Computed values

When the perovskite compound KTaO3 (film orientation: (001), biaxial strain: -2%, SG: P4mm, axes: pseudocubic, a ≤ b) is calculated with PBEsol (remark: not checked against measurements; the cell is polar, so this may be a frozen ferroelectric's response; the soft mode is very sensitive to the pseudopotentials), the ionic polarization P_ion (nominal charges) is 19.5 μC cm⁻². We ran PBEsol on perovskite (CaTiO3)_8 containing 2 Ca-site La and 2 Ti-site Sc (one special quasirandom structure, stress-free, space group P1, pseudo-cubic axes ordered a ≤ b ≤ c) (remark: not checked against measurements; the perovskite cell's tilts and polarity may come from its cation order; functionals disagree on how polar it is; the cell is polar, so this may be a frozen ferroelectric's response; includes local shifts around the defects) and found that its ionic polarization P_ion (nominal charges) is 8.5 μC cm⁻². When perovskite SrTiO3 with 1 Ba for Sr in 4 formula units ((111) film at -2% biaxial strain, space group Pm, pseudocubic axes a ≤ b ≤ c) is calculated with LDA (remark: not checked against measurements; functionals disagree on how polar it is; for one orientation of the dopants; the cell is polar, so this may be a frozen ferroelectric's response; omits the quantum motion that keeps real SrTiO3 non-polar; includes local shifts around the defects), the ionic polarization P_ion (nominal charges) is 3.3 μC cm⁻². We ran r²SCAN+rVV10 on (Sc, W) co-doped rutile TiO2 with 2 Sc and 1 W on Ti sites in 8 formula units (zero-stress geometry, most favorable configuration found, SG Imm2, directions from the ideal rutile cell, a ≤ b) (remark: not checked against measurements; the cell is polar, so this may be a frozen ferroelectric's response; undoped rutile TiO2 comes out much too soft; includes local shifts around the defects) and found that its ionic polarization P_ion (nominal charges) is 3.7 μC cm⁻². We ran PBEsol on Ruddlesden-Popper-type Sr3Ti2O7 ((001) film at +3% biaxial strain, space group Cmc21, the ideal Ruddlesden-Popper cell's axes a ≤ b) (remark: not checked against measurements; the cell is polar, so this may be a frozen ferroelectric's response) and found that its ionic polarization P_ion (nominal charges) is 22.5 μC cm⁻². We ran r²SCAN+rVV10 on anatase TiO2 with 1 Zr for Ti in 8 formula units ((101) film at -2% biaxial strain, space group Cm, the ideal anatase cell's axes) (remark: not checked against measurements; the cell is polar, so this may be a frozen ferroelectric's response; includes local shifts around the defects) and found that its ionic polarization P_ion (nominal charges) is 1.8 μC cm⁻². We ran PBEsol on the 8-formula-unit BaTiO3 perovskite supercell with 7 Zr substituted for Ti (one special quasirandom structure, stress-free, space group P1, pseudo-cubic axes ordered a ≤ b ≤ c) (remark: not checked against measurements; functionals disagree on whether it's polar; the cell is polar, so this may be a frozen ferroelectric's response; includes local shifts around the defects) and found that its ionic polarization P_ion (nominal charges) is 3.5 μC cm⁻². When the 8-formula-unit BaTiO3 perovskite supercell with 1 Ge substituted for Ti (SG R3m, σ_ij = 0, pseudocubic a ≤ b ≤ c) is calculated with LDA (remark: not checked against measurements; the cell is polar, so this may be a frozen ferroelectric's response; includes local shifts around the defects), the ionic polarization P_ion (nominal charges) is 11.5 μC cm⁻². We ran PBEsol on perovskite (SrTiO3)_8 containing 1 Ti-site In and 1 O-site F (zero-stress geometry in P1, lowest-energy atomic arrangement found, axes chosen so that a_pc ≤ b_pc ≤ c_pc) (remark: not checked against measurements; the cell is polar, so this may be a frozen ferroelectric's response; omits the quantum motion that keeps real SrTiO3 non-polar; includes local shifts around the defects) and found that its ionic polarization P_ion (nominal charges) is 15.2 μC cm⁻². When the 8-formula-unit SrTiO3 perovskite supercell with 1 Ca substituted for Sr (stress-free, space group P1, pseudocubic axes a ≤ b ≤ c) is calculated with PBEsol (remark: not checked against measurements; functionals disagree on whether it's polar; the cell is polar, so this may be a frozen ferroelectric's response; omits the quantum motion that keeps real SrTiO3 non-polar; includes local shifts around the defects), the ionic polarization P_ion (nominal charges) is 12.3 μC cm⁻². When perovskite SrTiO3 with 1 Nb for Ti and 1 N for O in 4 formula units (lowest arrangement found, stress-free, space group P1, pseudocubic axes a ≤ b ≤ c) is calculated with PBEsol (remark: not checked against measurements; functionals disagree on whether it's polar; the cell is polar, so this may be a frozen ferroelectric's response; omits the quantum motion that keeps real SrTiO3 non-polar; includes local shifts around the defects), the ionic polarization P_ion (nominal charges) is 19.7 μC cm⁻². We ran LDA on the 8-formula-unit CaTiO3 perovskite supercell with 5 Hf substituted for Ti (one special quasirandom structure, stress-free, space group P1, pseudo-cubic axes ordered a ≤ b ≤ c) (remark: not checked against measurements; the cell is polar, so this may be a frozen ferroelectric's response; includes local shifts around the defects) and found that its ionic polarization P_ion (nominal charges) is 5.2 μC cm⁻². We ran PBEsol on a perovskite (CaTiO3)_8 cell with 1 O missing and Al occupying 2 of the Ti positions (zero-stress geometry in P1, lowest-energy atomic arrangement found, axes chosen so that a_pc ≤ b_pc ≤ c_pc) (remark: not checked against measurements; the cell is polar, so this may be a frozen ferroelectric's response; includes local shifts around the defects) and found that its ionic polarization P_ion (nominal charges) is 4.1 μC cm⁻². When the rutile phase of TiO2 ((111) film biaxially strained by +0.5%, space group C2/m, indexed on the ideal rutile cell with a ≤ b) is calculated with LDA (remark: not checked against measurements; undoped rutile TiO2 comes out much too soft), the ionic polarization P_ion (nominal charges) is 0.0 μC cm⁻². When the 4-formula-unit SrTiO3 perovskite supercell with 1 Zr substituted for Ti (film with 0% biaxial strain in the (111) plane, P1 symmetry, pseudocubic axes a, b, c from shortest to longest) is calculated with r²SCAN+rVV10 (remark: not checked against measurements; for one orientation of the dopants; the cell is polar, so this may be a frozen ferroelectric's response; omits the quantum motion that keeps real SrTiO3 non-polar; includes local shifts around the defects), the ionic polarization P_ion (nominal charges) is 12.2 μC cm⁻². We ran PBEsol on perovskite (SrTiO3)_8 containing 1 Ti-site Mg and 2 Sr-site La (zero-stress geometry in P1, lowest-energy atomic arrangement found, axes chosen so that a_pc ≤ b_pc ≤ c_pc) (remark: not checked against measurements; functionals disagree on how polar it is; the cell is polar, so this may be a frozen ferroelectric's response; omits the quantum motion that keeps real SrTiO3 non-polar; includes local shifts around the defects) and found that its ionic polarization P_ion (nominal charges) is 11.4 μC cm⁻². We ran PBEsol on anatase TiO2 with 3 Ga for Ti and 1 interstitial Ga in 16 formula units (lowest arrangement found, stress-free, space group P1, the ideal anatase cell's axes a ≤ b) (remark: not checked against measurements; the cell is polar, so this may be a frozen ferroelectric's response; includes local shifts around the defects) and found that its ionic polarization P_ion (nominal charges) is 7.6 μC cm⁻². We ran r²SCAN+rVV10 on the 8-formula-unit SrTiO3 perovskite supercell with 5 Ba substituted for Sr (one fully relaxed SQS supercell, Cm symmetry, a_pc ≤ b_pc ≤ c_pc) (remark: not checked against measurements; the cell is polar, so this may be a frozen ferroelectric's response; omits the quantum motion that keeps real SrTiO3 non-polar; includes local shifts around the defects) and found that its ionic polarization P_ion (nominal charges) is 19.7 μC cm⁻². When rutile TiO2 ((100) film strained 50% of the way to the lattice of IrO2, space group Pnn2, the ideal rutile cell's axes) is calculated with PBEsol (remark: not checked against measurements; functionals give different space groups; the cell is polar, so this may be a frozen ferroelectric's response; undoped rutile TiO2 comes out much too soft), the ionic polarization P_ion (nominal charges) is 29.8 μC cm⁻². We ran LDA on TiO2 in the rutile structure with Al on 2 of the Ti sites and 1 O site left vacant in 16 formula units (most stable configuration found, (110)-oriented film, +1% in-plane biaxial strain, Cm symmetry, axes of the ideal rutile cell, a ≤ b) (remark: not checked against measurements; the rutile cell can't hold a distortion that may lower it; for one orientation of the dopants; the cell is polar, so this may be a frozen ferroelectric's response; undoped rutile TiO2 comes out much too soft; includes local shifts around the defects) and found that its ionic polarization P_ion (nominal charges) is 10.1 μC cm⁻². When perovskite SrTiO3 with 1 Sr for Ti and 1 O vacancy in 8 formula units (lowest arrangement found, stress-free, space group P1, pseudocubic axes a ≤ b ≤ c) is calculated with LDA (remark: not checked against measurements; the cell is polar, so this may be a frozen ferroelectric's response; omits the quantum motion that keeps real SrTiO3 non-polar; includes local shifts around the defects), the ionic polarization P_ion (nominal charges) is 27.8 μC cm⁻². We ran r²SCAN+rVV10 on the 4-formula-unit SrTiO3 perovskite supercell with 1 Ba substituted for Sr ((111) film clamped to the lattice of SrRuO3, space group Pm, pseudocubic axes a ≤ b ≤ c) (remark: not checked against measurements; functionals disagree on how polar it is; for one orientation of the dopants; the cell is polar, so this may be a frozen ferroelectric's response; omits the quantum motion that keeps real SrTiO3 non-polar; includes local shifts around the defects) and found that its ionic polarization P_ion (nominal charges) is 13.2 μC cm⁻². We ran PBEsol on TiO2 in the rutile structure with Al on 2 of the Ti sites and 1 O site left vacant in 16 formula units (min-energy config. found, (110) film, 50% of full strain to IrO2 lattice, SG Cm, ideal rutile axes, a ≤ b) (remark: not checked against measurements; the rutile cell can't hold a distortion that may lower it; for one orientation of the dopants; the cell is polar, so this may be a frozen ferroelectric's response; undoped rutile TiO2 comes out much too soft; includes local shifts around the defects) and found that its ionic polarization P_ion (nominal charges) is 19.4 μC cm⁻². We ran PBEsol on the 8-formula-unit SrZrO3 perovskite supercell with 4 Ca substituted for Sr (one quasi-random atomic arrangement, vanishing stress tensor, symmetry Pm, pseudo-cubic axes a, b, c from shortest to longest) (remark: not checked against measurements; the perovskite cell's tilts and polarity may come from its cation order; the cell is polar, so this may be a frozen ferroelectric's response; includes local shifts around the defects) and found that its ionic polarization P_ion (nominal charges) is 1.8 μC cm⁻². When the perovskite compound BiAlO3 (SG R3c, σ_ij = 0, pseudocubic a ≤ b ≤ c) is calculated with r²SCAN+rVV10 (remark: not checked against measurements; the cell is polar, so this may be a frozen ferroelectric's response), the ionic polarization P_ion (nominal charges) is 53.8 μC cm⁻². When rutile-type TiO2 with 1 Er on the Ti sublattice and 1 F on the O sublattice per 8-formula-unit cell (space group Cm, lowest-energy configuration sampled, fully relaxed at zero pressure, a ≤ b in the parent rutile frame) is calculated with LDA (remark: not checked against measurements; the cell is polar, so this may be a frozen ferroelectric's response; undoped rutile TiO2 comes out much too soft; includes local shifts around the defects), the ionic polarization P_ion (nominal charges) is 1.1 μC cm⁻². We ran r²SCAN+rVV10 on rutile TiO2 with 2 Ga for Ti and 1 O vacancy in 16 formula units (lowest arrangement found, stress-free, space group Cm, the ideal rutile cell's axes a ≤ b) (remark: not checked against measurements; functionals disagree on how polar it is; the cell is polar, so this may be a frozen ferroelectric's response; undoped rutile TiO2 comes out much too soft; includes local shifts around the defects) and found that its ionic polarization P_ion (nominal charges) is 4.6 μC cm⁻². We ran r²SCAN+rVV10 on Sc-doped SrTiO3 perovskite with 1 Sc on Ti sites and 1 interstitial hydrogen per 4 f.u. (zero-stress geometry in P1, lowest-energy atomic arrangement found, axes chosen so that a_pc ≤ b_pc ≤ c_pc) (remark: not checked against measurements; the cell is polar, so this may be a frozen ferroelectric's response; omits the quantum motion that keeps real SrTiO3 non-polar; includes local shifts around the defects) and found that its ionic polarization P_ion (nominal charges) is 12.1 μC cm⁻². We ran r²SCAN+rVV10 on perovskite SrTiO3 with 1 Mg for Ti and 2 Nb for Ti in 4 formula units (lowest arrangement found, stress-free, space group P1, pseudocubic axes a ≤ b ≤ c) (remark: not checked against measurements; functionals disagree on how polar it is; the cell is polar, so this may be a frozen ferroelectric's response; omits the quantum motion that keeps real SrTiO3 non-polar; includes local shifts around the defects) and found that its ionic polarization P_ion (nominal charges) is 10.1 μC cm⁻². We ran LDA on the 4-formula-unit SrTiO3 perovskite supercell with 1 Zr substituted for Ti ((001) film coherently strained to SrMoO3, space group P1, pseudocubic axes with a ≤ b) (remark: not checked against measurements; for one orientation of the dopants; the cell is polar, so this may be a frozen ferroelectric's response; omits the quantum motion that keeps real SrTiO3 non-polar; includes local shifts around the defects) and found that its ionic polarization P_ion (nominal charges) is 14.5 μC cm⁻². We ran r²SCAN+rVV10 on layered perovskite Sr2TiO4 (Ruddlesden-Popper) with 1 La in place of Sr and 1 Sc in place of Ti for every 4 formula units (lowest arrangement found, stress-free, space group P1, the ideal Ruddlesden-Popper cell's axes a ≤ b) (remark: not checked against measurements; the cell is polar, so this may be a frozen ferroelectric's response; includes local shifts around the defects) and found that its ionic polarization P_ion (nominal charges) is 3.9 μC cm⁻². When In/Ta co-substituted anatase TiO2 with 1 In and 1 Ta on the Ti sublattice per 8 f.u. (lowest-energy config. found, stress = 0, SG P-42m, ideal anatase axes, a ≤ b) is calculated with LDA (remark: not checked against measurements; functionals disagree on whether it's polar; its symmetry isn't settled; includes local shifts around the defects), the ionic polarization P_ion (nominal charges) is 0.0 μC cm⁻².